With r2SCAN, we obtain for CuMnGaSe₃ in Cm a theoretical band gap of 0.71 eV.
Calculations on Sc₄Ir₃Ag in R-3m with r2SCAN yield a reflectance (450 nm) of 31 %, a reflectance (550 nm) of 52 %, a reflectance (633 nm) of 60 % and a reflectance (650 nm) of 60 %.
With r2SCAN, we obtain for Ru₆Ga₅Sb in Immm an electrons per atom (filled shells, Ru 4d) of 7.5, a band centre from the Fermi level (filled shells, Ru 4d) of -2.11 eV, an electrons per atom (filled shells, Ga 4s) of 1.0, a band centre from the Fermi level (filled shells, Ga 4s) of -7.48 eV, an electrons per atom (filled shells, Ga 4p) of 2.0 and a band centre from the Fermi level (filled shells, Ga 4p) of -4.04 eV.
With r2SCAN+rVV10, we obtain for ordered Hg₀.₂₅Cd₀.₇₅S in Pmn2₁ a distance to the next valence band of 0.00 eV.
With r2SCAN, we obtain for ScZrZn₆ in P-6m2 an absorption of a small sphere in water (400 to 700 nm) of 18 μm²/μm³ and an absorption of a small sphere in water (700 to 1350 nm) of 5.2 μm²/μm³.
Calculations on Rb₆CaBr₈ in R-3 with r2SCAN+rVV10 yield a mean Bader basin volume (Rb) of 28.3 Å³, a mean Bader basin volume (Ca) of 13.8 Å³ and a mean Bader basin volume (Br) of 43.2 Å³.
Calculations on Tl₃ScSb₂Se₆ in C2/m with r2SCAN+rVV10 yield a field gradient Vzz (Sc) of 0.48 ×10²¹ V/m², a field gradient's asymmetry (Sc) of 0.27, a quadrupole coupling size (Sc) of 2.55 MHz, a highest NQR line (Sc) of 0.543 MHz, a field gradient Vzz (Sb) of -1.35 ×10²¹ V/m² and a field gradient's asymmetry (Sb) of 0.06.
With r2SCAN, we obtain for Mg₂TiIr₅B₂ in P4/mbm a unscreened plasma energy of free electrons of 3.85 eV, a least unscreened plasma energy over polarisations of 3.11 eV, a lowest plasmon of 17.70 eV, a sunlight absorbed by an opaque piece of 49 %, a daylight through a 10 nm film of 24 % and a width of hyperbolic range of 0.00 eV.
Calculations on GeMoO₂ in P2/c with r2SCAN+U yield a volume of 13.5 Å³/atom.
Calculations on Y₅Ga₂Bi₂ in Cmce with r2SCAN+rVV10 yield a quadrupole coupling size (Bi) of 54.5 MHz and a highest NQR line (Bi) of 8.89 MHz.
With r2SCAN, we obtain for ZrIrGa₅ in P4/mmm a shear modulus of 50.0 GPa, a Young's modulus of 132 GPa, a Poisson ratio of 0.32, a density of 8.82 g/cm³, a hydrostatic bulk modulus of 123 GPa and a universal anisotropy index of 0.26.
With r2SCAN, we obtain for Ca₂NiRhGa in Imm2 an interband ε2 (3 eV) of 9.6 and an interband ε2 (5 eV) of 4.0.
Calculations on BaCuZnF₇ in P2₁/c with r2SCAN yield an energy above hull of 0.0 meV/atom, a cohesive energy of 4.12 eV/atom and a density of 5.16 g/cm³.
With r2SCAN, we obtain for Y₂CoNiSi₄ in Amm2 an electrons per atom (filled shells, Si 3p) of 2.9 and a band centre from the Fermi level (filled shells, Si 3p) of -3.71 eV.
Calculations on LaAu₉Bi₂ in R-3m with r2SCAN yield an elastic constant (C11) of 147 GPa, an elastic constant (C12) of 96.9 GPa, an elastic constant (C13) of 94.6 GPa, an elastic constant (C33) of 145 GPa, an elastic constant (C44) of 15.4 GPa and an elastic constant (C14) of 4.6 GPa.
Calculations on Ba₂SnSb₂ in Immm with r2SCAN+rVV10 yield a formation energy of -0.96 eV/atom.
With r2SCAN, we obtain for ordered Hf₀.₅Ti₂.₅In in I4/mmm a states at the Fermi level of 0.73 per eV per atom.
With r2SCAN, we obtain for Ca2AgAu4Zn3 in P-4m2 a reflectance (450 nm) of 68 %, a reflectance (550 nm) of 69 %, a reflectance (633 nm) of 79 % and a reflectance (650 nm) of 80 %.
Calculations on the 121Sb Mössbauer spectrum of AgSb₅ in Cmmm with r2SCAN+rVV10 yield a mean isomer shift against InSb of -2.22 mm/s.
With r2SCAN+rVV10, we obtain for Sr₂RhZn in R3m (remark: metallic, and in good metals electrons carry most of the heat) an electronic thermal conductivity by Wiedemann Franz at 300 K (r2SCAN) of 44 W/(m K), a bulk over shear modulus of 2.62, a longitudinal sound speed of 3.07 km/s, a transverse sound speed of 1.54 km/s, a mean sound speed of 1.73 km/s, a Debye temperature of 162 K and a minimum lattice thermal conductivity of 0.34 W/(m K).
With r2SCAN+U, we obtain for Cu3Mo2O8(OH)2 in P-1 a nearest neighbours (O–H) of 0.97 Å, a nearest neighbours (Mo–O) of 1.75 Å and a nearest neighbours (Cu–O) of 1.93 Å.
With r2SCAN, we obtain for gadolinium titanate in Cmc2₁ a mean Bader basin volume (Gd) of 14.4 Å³, a mean Bader basin volume (Ti) of 7.0 Å³ and a mean Bader basin volume (O) of 12.8 Å³.
Calculations on NiN₂S₂ in C2/m with r2SCAN+rVV10 yield a hole mass (along b) of 0.72 m_e and a hole mass (along a) of 0.80 m_e.
Calculations on Fe₃PtAs₄ in Pm with r2SCAN yield an electrons per atom (filled shells, Fe 3d) of 6.7, a band centre from the Fermi level (filled shells, Fe 3d) of -2.86 eV, an electrons per atom (filled shells, Pt 5d) of 8.8, a band centre from the Fermi level (filled shells, Pt 5d) of -4.36 eV, an electrons per atom (filled shells, As 4s) of 1.7 and a band centre from the Fermi level (filled shells, As 4s) of -11.86 eV.
Calculations on Ca₄Pd₂Pt in R-3m with r2SCAN yield a mean interband ε2 from 800 to 2500 nm of 35.
Calculations on Cs₃Y₂USe₆ in C2/m with HSE06 yield a theoretical least direct gap of 1.22 eV.
With r2SCAN, we obtain for ScMg₆Ag in P4/mmm a resistivity times mean free path along worst axis of 20.2 ×10⁻¹⁶ Ω m².
Calculations on LuAgTe2 in P-3m1 with r2SCAN+rVV10 yield an electron density of states mass of 2.4 m_e, an effective density of conduction states at 300 K of 9.1e+19 per cm³, a distance to the next conduction band of 1.16 eV, a hole mass of 0.29 m_e, a hole density of states mass of 0.63 m_e and an effective density of valence states at 300 K of 1.2e+19 per cm³.
Calculations on Tl₂MnBr₄Cl in P4/mmm with r2SCAN+U+rVV10 yield a plasma frequency of 1.65 eV, a rms Fermi velocity of 4.55 ×10⁵ m/s, a resistivity times mean free path of 83.5 ×10⁻¹⁶ Ω m², a lowest plasma frequency of 1.54 eV, a highest plasma frequency of 1.85 eV and a resistivity times mean free path along best axis of 71.3 ×10⁻¹⁶ Ω m².
Calculations on CsMg(NH)(NH₂) in Pnma with r2SCAN shifted to the HSE06 gap yield an onset of direct absorption at 1 per μm of 3.34 eV, a theoretical onset above band gap of 0.28 eV, an onset of direct absorption at 10 per μm of 4.75 eV, a direct absorption at 589 nm of 0.00 per μm and an efficiency of an ideal solar cell 0.5 μm thick by direct absorption of 2.5 %.
With r2SCAN, we obtain for CsRb₃Mg₂Pb₂ in Pm a quadrupole coupling size (Mg) of 17.7 MHz and a highest NQR line (Mg) of 5.30 MHz.
Calculations on Cs₆CdO₄ in P6₃mc with r2SCAN+rVV10 yield a field gradient Vzz (Cd) of -3.13 ×10²¹ V/m² and a field gradient's asymmetry (Cd) of 0.00.